Formula; Space group; Case; Method; Remark; Result
AlGa3Te10; P1, no. 1; -; HSE06+D3; -; alloy formation enthalpy from the C2/m parent compounds Al2Te5 and Ga2Te5 0.174 meV/atom
In6PSb5(100); C2, no. 5; 20.4 Å slab; HSE06; doubtful: it includes the strain energy of another functional's geometry; surface formation energy 0.4 J m-2
YCu6O8Cl; Fm-3m; -; LDA; -; density of states N(E) averaged over approximately E_F ± 0.4 eV 0.470 states/eV per atom
Sc4Si3; I-43d, no. 220; C substituting for Si (CSi), 1 of 12 replaced; TM; doubtful: it includes the strain energy of another functional's geometry; substitution energy 1.7 eV